Calculations on the reaction O-[C3H9Si]* + HfCl4 → O-HfCl3* + [C3H9Si]Cl at a full inhibitor layer of (dimethylamino)trimethylsilane (bound by SiMe3(NMe2) + H* → SiC3H9* + C2H7N; 3.4 per nm²), less one molecule per cell, on amorphous InGaZnO4 with 6.9 OH per nm² (1.16 nm² cell, gas at 10 Pa) with transition-state theory on HSE06-D3(BJ)//r2SCAN+rVV10 (remark: not checked against measurements; includes a rearrangement of the surface; one patch of a glass that a learned potential made; the slab has a lower form; with estimated vibrations) yield a lg(r_net / s⁻¹) per site, competing pathways excluded, T = 150 °C of -7.9, a lg(r_net / s⁻¹) per site, competing pathways excluded, T = 250 °C of -6.5 and a lg(r_net / s⁻¹) per site, competing pathways excluded, T = 350 °C of -5.6.
With ωB97M-V//ωB97X-D3(BJ), we obtain for the gas-phase dissociation SiClBrI2⁻ → SiBrI2⁻ + Cl (remark: not checked against measurements) a 0 K dissociation energy of 2.70 eV.
Calculations on monoclinic (P21/c) HfO2 with In on 6.25% of the cation sites and Ta on 6.25% of the cation sites (stress-free, one quasi-random Hf28In2Ta2O64 cell) with PBEsol (remark: not checked against measurements) yield a total energy relative to the ferroelectric orthorhombic phase (Pca21) of -53.1 meV per formula unit.
Calculations on BH3 adsorbed on a bare TiN(100) slab (coverage 0.86 per nm², intact) with r2SCAN+rVV10 in VASP (remark: this method missed its lab check; counts from the monomer, though the vapour can be largely dimers) yield an adsorption energy, negative when adsorption is favourable of -2.49 eV.
With r2SCAN+rVV10, we obtain for the reaction H* + H* → H2(g) (recombinative desorption) at the two atoms of one dimer (Si-H and Si-H) on H-terminated Si0.25Ge0.75(001)-(2×1), pseudomorphically strained to Si (−3.0%) (2.36 nm² cell) (remark: one random arrangement of the alloy) a transition-state interatomic distance of the H–H bond made in the reaction of 0.98 angstrom, a R(Si-H) in the transition-state geometry, shorter of the two bonds broken of 1.68 angstrom, a TS bond length of the longer of the two Si–H bonds that are cleaved of 2.09 angstrom and a lower bound on the TS imaginary frequency of 901 1/cm.
Calculations on (cyclopentadienyl)trimethoxohafnium adsorbed on a-WO3 surface (4.1 OH nm⁻²) representing the native oxide of tungsten (1.46 nm² cell, gas at 10 Pa) with transition-state theory on HSE06-D3(BJ)//r2SCAN+rVV10 (remark: not checked against measurements; a structure isn't fully relaxed; one patch of a glass that a learned potential made; the adsorbed molecule has a nearly broken bond) yield a log10 of the equilibrium fractional coverage by the intact molecule at 250 °C, ignoring reactions of -4.0.
Calculations on ZrNi2Al5 (I4/mmm) with r2SCAN + spin-orbit coupling (remark: not checked against measurements) yield an areal ballistic conductance for transport normal to the (001) plane of 0.299 ×10¹⁵ S/m², an areal ballistic conductance for transport normal to the (100) plane of 0.513 ×10¹⁵ S/m², an areal ballistic conductance for transport normal to the (110) plane of 0.520 ×10¹⁵ S/m², an areal ballistic conductance for transport normal to the (101) plane of 0.500 ×10¹⁵ S/m², an areal ballistic conductance for transport normal to the (111) plane of 0.513 ×10¹⁵ S/m² and an average Sharvin conductance per unit area over all plane orientations of 0.447 ×10¹⁵ S/m².
Calculations on the reaction H2O2* + Cl* → OOH* + HCl* on the Ni(111) surface with harmonic transition-state theory on optB88-vdW//rev-vdW-DF2 (remark: the same calculation in rev-vdW-DF2 missed its lab check on barriers; only an estimate, as no saddle converged; a reactant or product has no intact minimum) yield a log10 of the forward reaction rate per site in s⁻¹ at unit coverages and 200 °C of 3.4, a log10 of the forward reaction rate per site in s⁻¹ at unit coverages and 300 °C of 5.0 and a log10 of the forward reaction rate per site in s⁻¹ at unit coverages and 400 °C of 6.0.
With r²SCAN, we obtain for an added oxygen atom in amorphous Ru70Ta30 (in one cell, at the highest saddle of the easiest endless path, with nearby atoms Ru 1.99, Ru 2.03, Ru 2.04, Ta 2.16, Ta 2.65 Å away) (remark: a learned potential made the glass) an O Bader charge of -1.08 e, an approximate partial atomic volume of oxygen of 7.5 Å3 and a Δr_max over all host atoms (found for Ru) of 0.38 angstrom.
Calculations on the band of the O-H stretch of hydrogen-bonded OH bonded to two Al (one mode per cell) at the reacting site after the step O-H* + SiMe2(NMe2)2 → O-SiMe2(NMe2)* + HNMe2 on hydroxyl-terminated α-Al2O3(0001) (15.3 μ-OH/nm²) (1.4 nm² cell) with PBEsol (remark: such values missed their lab check in r2SCAN+rVV10; the product may have lower forms) yield a vibrational frequency in the harmonic approximation of 2932 1/cm.
Calculations on gaseous Ir(dmae) (name: (2-dimethylaminoethoxo)iridium) with binary-encounter-Bethe (BEB) theory on Hartree-Fock orbitals with an ωB97M-V threshold (remark: not checked against measurements; Hartree-Fock's electronic state may differ from DFT's) yield a total electron impact ionisation cross-section at 50 eV of 21.0 Å², a total electron impact ionisation cross-section at 70 eV of 22.2 Å², a total electron impact ionisation cross-section at 100 eV of 21.6 Å², a total electron impact ionisation cross-section at 200 eV of 17.4 Å², a total electron impact ionisation cross-section at 500 eV of 10.3 Å² and a total electron impact ionisation cross-section at 1000 eV of 6.27 Å².
With r2SCAN+rVV10, we obtain for the reaction Si-O + H2O → Si-OH + H-O of one molecule with one Si-O bond in organosilicate glass (SiCOH) in porous form (methyl:Si = 2:3, cell formula Si27C18O45H54) (at one 1.61 Å bond picked for a low transition state, with the attacked Si bonded to 4 O, and the leaving O to 2 Si at an angle of 133° to the bond, in the product) (remark: the glass is a bond-switching model) an interatomic distance from the attacked Si center to the leaving-group O of 3.28 angstrom, a d(Si–O) between the attacked atom and the O from the molecule of 1.61 angstrom, a separation between the incoming molecule's O and the transferred H of 2.97 angstrom and a distance between the leaving O and the transferred H of 0.97 angstrom.
With RPBE//rev-vdW-DF2, we obtain for the reaction of adsorbed N,N'-dimethylacetamidinate with adsorbed N2H4 to give adsorbed N,N'-dimethylacetamidine and adsorbed NH2NH on Ru(0001) (HMe-amd: N,N'-dimethylacetamidine, Me-amd: N,N'-dimethylacetamidinate) (remark: not checked against measurements) a ΔEr (each adsorbed species calculated separately) of -0.19 eV.
With r2SCAN on HSE06 geometries, we obtain for Cu on Ti's site in rutile TiO2 (P42/mnm) (charge +2, spin 5/2, about C1 symmetry, nucleus: Ti with 6 O at 1.82 to 2.13 Å, 3.19 Å from the atom with the most spin) (remark: hardly checked against measurements for such a metal; a lower, rearranged state exists; in a test radical the isotropic part was over 25% off the all-electron value) an A_iso(⁴⁷Ti) of 2.06 MHz and an anisotropic HFCC b(⁴⁷Ti) in A∥ = A_iso + 2b of -0.04 MHz.
Calculations on Ge_N in 2H-aluminum nitride (charge 0, spin 1/2, about C1 symmetry, nucleus: Al with 4 N at 1.87 to 1.90 Å, 4.83 Å from the atom with the most spin) with HSE06 (remark: rough, as it's sensitive to the k-mesh; the isotropic part lacks core polarization) yield a smallest-magnitude principal value of the ²⁷Al hyperfine tensor of 3.70 MHz, an intermediate-magnitude principal value of the ²⁷Al hyperfine tensor of 3.76 MHz and a largest-magnitude principal value of the ²⁷Al hyperfine tensor of 8.86 MHz.
Calculations on Rh4 cluster adsorbed on monolayer WS2 (lowest form found, unreacted with the surface) with PBEsol (remark: the same calculation in r2SCAN+rVV10 missed its lab check) yield an average adatom–adatom binding energy per atom of the cluster, isolated-adatom reference (positive = attractive) of 0.77 eV, a detachment energy of one atom to an isolated adatom of 1.23 eV, a formation energy per metal atom (reference: bulk metal) of 2.34 eV, a per-atom atomisation energy of the adsorbed cluster into gas-phase atoms, leaving the clean slab of 4.34 eV and a fragmentation energy into adsorbed clusters of 2 and 2 atoms of 1.49 eV.
With LAK on r2SCAN geometries, we obtain for Ta-substituted InGaZnO4 (R3m, 11.1% of the Ga sublattice, 1.4×10²¹ cm⁻³) (crystal with Ga and Zn in separate layers, periodic array of neutral dopants, at the undoped r2SCAN lattice, no spin-orbit coupling) (remark: not checked against measurements) a penetration of the Fermi level into the rigid conduction band of the undoped host filled with as many electrons of 1.848 eV and a rigid-band density of states at the Fermi level of the undoped host at the same electron concentration of 3.1e+21 per eV per cm³.
Calculations on O at an interstitial site in amorphous In-Ga-Zn oxide (In:Ga:Zn = 5:1:6 at. ratio) (at a site where it rests at charge 0 as a peroxide ion, with O bonded to In at 2.24 Å, In at 2.31 Å, Zn at 2.42 Å, and O bonded to In at 2.20 Å, In at 2.31 Å, In at 2.35 Å) with HSE06 (remark: a learned potential made the glass; not checked against measurements, and a related check on crystals missed; a single hole may be bound too weakly; one site in one model) yield a transition level ε(0/-1) measured down from the CBM of -0.01 eV, a transition level ε(-1/-2) measured down from the CBM of 1.21 eV, a transition level ε(0/-1) measured from the VBM of 2.19 eV and a transition level ε(-1/-2) measured from the VBM of 0.96 eV.
Calculations on the aqueous cleavage of the Si-N bond of Si(NHSiH3)2F-NHSiH3 (a cluster model of silicon nitride) by NH2OH (by its O) (3 further explicit waters, etchant at 1 mol/L, associative path) with ωB97M-V/SMD//B3LYP-D4 (remark: this method missed its lab check; ωB97M-V's Si-N barriers are far below those from measured etch rates) yield a ΔG‡(25 °C, largest rise from reactants or any earlier minimum) of 69.9 kJ/mol, a log10 of the Eyring rate constant per bond (s⁻¹) at 25 °C and 1 M etchant of 0.5 and a log_10 of the second-order transition-state theory rate constant per bond in M⁻¹ s⁻¹ (25 °C, dilute limit) of 0.5.
With one-shot HSE06 on r2SCAN+rVV10 orbitals and geometries, we obtain for a freestanding (001)-oriented HfO2 thin film 6 cation layers thick, cut from the ferroelectric orthorhombic Pca2_1 phase (polar axis c, 1×2 cell, with 2 × (OH⁻ added on the positive face and H⁺ added on the negative face) per 52 Å² cell) (remark: this method missed its lab check; sensitive to the arrangement of H; the k-mesh can miss a band edge) an ionization energy (IE) from the bulk VBM at the face with positive polarization charge of 7.63 eV and an IP (bulk VBM, P⁻ surface) of 6.55 eV.
Calculations on the gas-phase dissociative ionization e⁻ + HfCpBr2 → HfCpBr⁺ + Br + 2 e⁻ with ωB97M-V//ωB97X-D3(BJ) (remark: not checked against measurements) yield a thermochemical reaction threshold ΔE(0 K) of 10.97 eV.
Calculations on the Ti–Pt pair (neutral atoms, isolated) (lowest electronic state found, relative to the separate atoms) with scalar-relativistic Hartree-Fock (remark: not checked against measurements) yield an interatomic potential at 0.7 Å of 702.3 eV, an interatomic potential at 0.8 Å of 404.3 eV and an interatomic potential at 0.9 Å of 240.2 eV.
With LAK on r2SCAN geometries, we obtain for a Zn atom (bonded to 5 O at 1.98 to 2.25 Å) in a-InGaZnO (In:Ga:Zn = 1:1:4) (defect-free, quenched sample 4) (remark: such values missed their lab check; a learned potential made the glass) a ⁶⁷Zn NMR quadrupolar coupling parameter C_Q of 30.2 MHz.
With r2SCAN+rVV10, we obtain for the reaction MoCl5 → MoCl4* + Cl* at a full inhibitor layer of bis(dimethylamino)dimethylsilane (bound by SiMe2(NMe2)2 → SiC6H17N2* + ½ H2; 0.7 per nm²) on bare (0001) face of cobalt (1.47 nm² cell) (remark: not checked against measurements; other bonds change too) a ΔETS (vs. separated reactants) of -4.81 eV, a transition-state energy relative to the adsorbed state of 0.00 eV and a final-state energy with products adsorbed, relative to reactants at infinite separation of -5.76 eV.
Calculations on CH2CCH on the mixed aluminum/rhodium-terminated RhAl (110) surface with optB88-vdW//rev-vdW-DF2 (remark: the same calculation in rev-vdW-DF2 missed its lab check) yield a ΔEf [CH4(g)/H2(g) reference] of 3.37 eV.
With LAK, we obtain for B32 LiIn (r2SCAN structure) (remark: the lattice has imaginary phonons at 295 K in one or more functionals) an areal ballistic conductance for transport normal to the (001) plane of 0.172 ×10¹⁵ S/m², an areal ballistic conductance for transport normal to the (110) plane of 0.173 ×10¹⁵ S/m² and an areal ballistic conductance for transport normal to the (111) plane of 0.170 ×10¹⁵ S/m².
Calculations on the IrCl3/SiH3Cl thermal ALD process for IrSi on Si-terminated IrSi(011) (b < a < c) (doses: 10 Pa for 2 s then 100 Pa for 10 s, with 5 s purges) with a mean-field microkinetic model on r2SCAN+rVV10//rev-vdW-DF2 (worse than guessing on published processes) (remark: this model missed its lab check; growth from the precursor alone may be false; some by-products' volatility is assumed; saturation is unsure, as dense layers rebuild the surface; self-limited growth, off the film's composition) yield a net Ir growth per cycle at 200 °C of 5.0 atoms/nm² and a net Si growth per cycle at 200 °C of 0.59 atoms/nm².
Calculations on polar o-ZrO2 co-doped on the cation sublattice with Ge (3.12%) and Ti (3.12%) (stress-free, one quasi-random Zr30GeTiO64 cell, single domain, axis 1 the long one and 3 along the polarization as counted from fluorite) with LDA (remark: not checked against measurements) yield a piezoelectric tensor element e33 of -2.02 C m⁻², a piezoelectric tensor element e31 of -1.88 C m⁻², a piezoelectric tensor element e32 of -2.07 C m⁻², a piezoelectric tensor element e15 of -0.33 C m⁻² and a piezoelectric tensor element e24 of 0.94 C m⁻².
With PBE0-D3(BJ)/SMD//B3LYP-D4, we obtain for the oxidation of the Si-Si bond in the silicon cluster model Si(OH)3-SiH3 by H2O2 in aqueous solution (2 further explicit waters, etchant at 1 mol/L, multistep oxidation) (remark: this method missed its lab check) a free energy of the pre-reaction complex with respect to the isolated reactants at 25 °C of 13.1 kJ/mol, a Gibbs free energy of the first intermediate (adduct) relative to the separated reactants at 25 °C of 75.4 kJ/mol, a Gibbs free energy of the second intermediate (adduct) relative to the separated reactants at 25 °C of 56.6 kJ/mol, a Gibbs energy of the third transition state relative to the separated reactants (Si-O forms, Si-Si breaks, O-O breaks and H transfer, 25 °C) of 78.2 kJ/mol and a G(product complex) − G(separated reactants) at 25 °C of -516.7 kJ/mol.
Calculations on an In atom (bonded to 6 O; 2.29 Å from the defect) at an O vacancy (charge +2; the missing O was bonded to 4 In; nearest metals In at 2.1 Å, In at 2.2 Å, In at 2.3 Å, In at 2.7 Å and In at 3.5 Å) in amorphous In2O3 with LAK on r2SCAN geometries (remark: such values missed their lab check, which had only other elements; a learned potential made the glass; the structure isn't a minimum in HSE06; includes a lasting rearrangement of the glass) yield a C_Q(¹¹⁵In) of -192 MHz.
Calculations on the Tc–Ir pair (neutral atoms, isolated) (lowest electronic state found, relative to the separate atoms) with scalar-relativistic MP2 (remark: not checked against measurements; lacks spin-orbit coupling, which matters here; less sure, as one determinant describes the pair poorly; far from CCSD(T), as second order isn't enough) yield an interatomic potential at 1.8 Å of -3.223 eV.
With r²SCAN, we obtain for an ordered alloy with Mg on 1 of 16 Si sites in Si (Fd-3m) (neutral Si15Mg cell of symmetry F-43m, in shear on (111) along [11-2], other stresses relaxed) a shear component of the Cauchy stress at an imposed shear strain of 21% of 5.34 GPa, a shear component of the Cauchy stress at an imposed shear strain of 24.5% of 5.83 GPa, a shear component of the Cauchy stress at an imposed shear strain of 28% of 6.15 GPa, a shear component of the Cauchy stress at an imposed shear strain of 31.5% of 6.09 GPa, a shear component of the Cauchy stress at an imposed shear strain of 35% of 6.11 GPa and a shear component of the Cauchy stress at an imposed shear strain of 38.5% of 6.13 GPa.